{"formula": "hexagonal Ge2Pt6Si", "sg": "P-6, #174", "xc": "PBEsol", "remark": "doubtful: the cell and its end members may not have kept one structure", "enthalpy of mixing ΔH_mix from the P-62m end members Pt2Si and Pt2Ge [meV per atom]": 4.489}
{"formula": "AlPt", "case": "film, in (001) orientation,, ~10 Å thick, outermost Al replaced by Co", "xc": "PBE", "mean nearest-neighbor separation [Å]": 2.545, "thickness between the outermost atoms [Å]": 7.875, "nearest-neighbour distance from a substitution site to the rest of the slab [Å]": 2.560}
{"formula": "rhombohedral ordered AgCl0.5Br0.5", "sg": "R-3m, #166", "case": "neutral interstitial Ag, 28-atom supercell under -1.5% (0001) biaxial strain ({111} of the parent cubic lattice), pure-element chemical potentials", "xc": "PET-OMAD-S (machine-learned potential)", "energy of formation [eV]": 1.3}
{"formula": "orthorhombic Cd3SeTe2", "sg": "Imm2, #44", "xc": "r2SCAN", "lattice parameter a [Å]": 4.544, "unit-cell parameter b [Å]": 13.62, "unit-cell edge length c [Å]": 6.400, "ρ_calc [g/cc]": 5.627, "mean nearest-neighbor separation [Å]": 2.722, "minimum nearest-neighbour distance [Å]": 2.663}
{"formula": "orthorhombic ordered Ge0.5Si0.5O2", "sg": "Cmmm, #65", "case": "(100) surface plane, 12.3 Å thick film", "xc": "PBE", "surface energy [J m-2]": 1.0}
{"formula": "monoclinic MgTe3Zn2", "sg": "Cm, #8", "case": "neutral missing Te atom (site 1 of 6), 36-atom cell, μi = μi(pure element)", "xc": "MACE-MPA-0 (machine-learned potential)", "energy of formation [eV]": 3.1}
{"formula": "monoclinic In6SSe4Te", "sg": "Cm, #8", "xc": "PBE+D3(BJ)", "orientationally averaged effective hole mass (harmonic average) [mₑ]": 0.139}
{"formula": "trigonal CGe2Si2Sn", "sg": "P3m1, #156", "case": "substitutional P impurity at the C site, on 1 of 4 sublattice sites", "xc": "BLYP+D3(BJ)", "remark": "doubtful: it includes the strain energy of another functional's geometry", "substitution energy [eV]": -0.9}
{"formula": "trigonal MnNiTe2", "sg": "P-3m1, #164", "case": "(10-10) surface plane, 10.5 Å thick film", "xc": "PBE", "surface energy [J m-2]": 0.4}
{"formula": "triclinic S4Se5", "sg": "P1, #1", "xc": "MACE-MPA-0+D3(BJ) (machine-learned potential)", "remark": "doubtful: it relaxed to a cell whose proportions differ from the given one's by over 8%", "mean atomic volume [Å³/atom]": 28}
{"formula": "RuTi", "case": "(110) film, about 9 Å thick, with Al for the outermost Ti", "xc": "PBE", "density of electronic states g(E) within roughly 0.2 eV on either side of the Fermi level [states/eV per atom]": 0.577}
{"formula": "cubic Co", "sg": "Fm-3m, #225", "case": "(110) surface plane, 4.9 Å thick film", "xc": "PBE", "remark": "doubtful: it includes the strain energy of another functional's geometry", "surface energy [J m-2]": 3.3, "experimental value": "Co (Fm-3m): mean surface energy 2.282 J/m² (high temperature, near melting point)"}